At the HSE06 level, a substitutional nitrogen impurity at the phosphorus site adjacent to a substitutional oxygen impurity at the phosphorus site in zinc-blende GaP (charge 0, spin 1/2, about Cs symmetry, nucleus: Ga with 1 N at 2.02 Å and 3 P at 2.38 to 2.40 Å, 3.35 Å from the atom with the most spin) (remark: the isotropic part lacks core polarization) shows an A_iso(⁶⁹Ga) of 95.1 MHz and a ⁶⁹Ga anisotropic hyperfine parameter b (A∥ = a + 2b) of 4.80 MHz.
According to PBEsol on HSE06 geometries, a substitutional beryllium impurity at the gallium site adjacent to a substitutional manganese impurity at the gallium site in wurtzite GaN (charge +1, spin 1, about Cs symmetry, nucleus: Ga with 4 N at 1.93 to 2.03 Å, 3.22 Å from the atom with the most spin, mean of 2 alike) (remark: the isotropic part lacks core polarization) has an A_iso(⁶⁹Ga) of 21.8 MHz and a ⁶⁹Ga anisotropic hyperfine parameter b (A∥ = a + 2b) of 1.80 MHz.
At the HSE06 level, Ir on Ga's site in beta-Ga2O3 [C2/m] (charge +1, spin 1/2, on the Ga site with 6 O at a mean 2.00 Å, about Cs symmetry, nucleus: Ga with 6 O at 1.91 to 2.14 Å, 3.13 Å from the atom with the most spin, mean of 2 alike) (remark: the isotropic part lacks core polarization) shows an A_iso(⁶⁹Ga) of 21.6 MHz and a ⁶⁹Ga anisotropic hyperfine parameter b (A∥ = a + 2b) of 1.23 MHz.
According to PBEsol on HSE06 geometries, S on As's site next to a vacancy of Ga in zinc-blende GaAs [F-43m] (charge 0, spin 1, about Cs symmetry, nucleus: Ga with 4 As at 2.46 to 2.48 Å, 4.5 Å from the atom with the most spin, mean of 2 alike) (remark: the ground state is unsure; the isotropic part lacks core polarization) has an A_iso(⁶⁹Ga) of 17.1 MHz and a ⁶⁹Ga anisotropic hyperfine parameter b (A∥ = a + 2b) of 3.78 MHz.